Crystal & System & Theory & Result \\
\hline
ordered In$_{0.5}$Ga$_{0.5}$As & recoil event initiated on the gallium sublattice, CuAu-ordered zinc blende structure, bonded to 4 As, 144-atom cell at 0 K, kicked along [0.32 -1 -0.62], 23° from pointing at a bonded neighbour, on a line that passes 1.0 Å from the As atom 2.3 Å ahead, one trajectory after a recoil of 24.8 eV & r2SCAN molecular dynamics & recoil atom displacement after 58.37 fs 2.87 angstrom; recoil atom displacement after 87.13 fs 3.17 angstrom; recoil atom displacement after 128.64 fs 3.21 angstrom; recoil atom displacement after 194.22 fs 3.69 angstrom; recoil atom displacement after 296.24 fs 3.65 angstrom; recoil atom displacement after 436.59 fs 2.80 angstrom \\
WSe$_{2}$ & recoil event initiated on the tungsten sublattice, 2H polytype, bonded to 6 Se, 150-atom cell at 0 K, at r2SCAN+rVV10's lattice, kicked along [0.69 0.31 -1 -0.51], 31° from pointing at a bonded neighbour, on a line that passes 1.3 Å from the Se atom 2.2 Å ahead, one trajectory after a recoil of 27.1 eV & r2SCAN molecular dynamics & recoil atom displacement after 9.44 fs 0.49 angstrom; recoil atom displacement after 14.01 fs 0.72 angstrom; recoil atom displacement after 19.03 fs 0.93 angstrom; recoil atom displacement after 28.01 fs 1.25 angstrom; recoil atom displacement after 43.05 fs 1.68 angstrom; recoil atom displacement after 62.54 fs 2.17 angstrom \\